Simulation summary

Formula  Symmetry  Method  Crystallographic density Dx [g/cc]  Formation energy with respect to competing phases [meV atom⁻¹]  Cohesive energy (E_coh) [eV atom⁻¹]
Na2Sr2NI3  R-3m  DFT-r2SCAN  4.34  42  3.14